Calculated properties

crystal, system, method, remark, result
a Ge dangling bond (backed by two Ge and one Si) with added SH near the interface of SiO2 on relaxed Si0.25Ge0.75(001), 0.5 Å into the Si0.25Ge0.75 from interface 2, r2SCAN, "one site in one model; the site was built around H, so may be tight; a lower structure may be missing; its depth differs with its charge; not checked against measurements", "E_bind (>0 = bound) relative to free SH•, charge 0 before and after 2.52 eV; binding energy (bound if positive) w.r.t. the free SH radical, p-type limit with E_F at the VBM of Si0.25Ge0.75 2.31 eV; energy to remove the bound SH as a free radical, with E_F at mid-gap of Si0.25Ge0.75 2.08 eV; binding energy (bound if positive) w.r.t. the free SH radical, n-type limit with E_F at the CBM of Si0.25Ge0.75 1.84 eV"
monoclinic zirconium oxide, "C_O-Nb_Zr associate, charge -2, spin 1/2, on the O site with 4 Zr at a mean 2.21 Å, about C1 symmetry, nucleus: O with 2 Zr at 2.05 to 2.12 Å and 1 Nb at 2.10 Å, 2.1 Å from the atom with the most spin", r²SCAN on HSE06 geometries, in a test radical the isotropic part was over 25% off the all-electron value, isotropic hyperfine parameter a for ¹⁷O 0.25 MHz; anisotropic ¹⁷O hyperfine coupling constant b (A∥ = a + 2b) -1.83 MHz